Q: What does MACE-MPA-0+D3(BJ) (machine-learned potential) give for monoclinic Mo3S5Te [Cm]?
A: The volume is 19 Å³/atom.

Q: What does r2SCAN meta-GGA give for orthorhombic H3InNF3 [Aem2]?
A: The volume is 11 Å³/atom.

Task: estimate the GGA-PBEsol result for monoclinic Zr6C3N [C2].
Answer: volume 15 Å³/atom

Task: estimate the r2SCAN meta-GGA result for monoclinic RhNi5Cu6 [P2/m] (remark: doubtful).
Answer: volume 11 Å³/atom

Q: What does SOGGA give for cubic ordered Sn0.5Si2.5N4 [F-43m]?
A: The volume is 9 Å³/atom.

Task: estimate the r2SCAN meta-GGA result for orthorhombic PbSi2Ge2O9 [Ama2].
Answer: volume 13 Å³/atom

Task: estimate the r2SCAN-L result for triclinic MgBeGe2P3Sb [P1].
Answer: volume 22 Å³/atom

Task: estimate the rev-vdW-DF2 result for orthorhombic digallium pentatelluride [Cmc2_1].
Answer: volume 32 Å³/atom

Q: What does GGA-PBEsol give for Cu2ZrTe3 [C2/m]?
A: The volume is 24 Å³/atom.

Q: What does r2SCAN meta-GGA give for monoclinic Y2CrMoCSi2 [Cm]?
A: The volume is 17 Å³/atom.

Task: estimate the r2SCAN meta-GGA result for tetragonal Cs4CrSe4 [I-42m].
Answer: volume 41 Å³/atom

Q: What does GGA-PBEsol give for rhombohedral Ti6GaN [R-3]?
A: The volume is 15 Å³/atom.